Formula  System  Theory  Remark  Direct non-radiative multiphonon capture cross-section for electrons at 300 K, defect initially in charge state 0 [cm²]
zinc-blende SiC  interstitial H (H_i), net spin 1 μB at charge 0 and 0 μB at charge -1, in a metastable form at charge 0  r²SCAN + one-dimensional multiphonon theory with HSE06 coupling  one charge is never the lowest (negative U); such values missed their lab check badly, and real capture can be far faster  8.6e-16